Computed values

[r2SCAN] rutile-type RuO2, without spin polarization: modulus of rigidity = 106 GPa, Young's modulus of elasticity = 283 GPa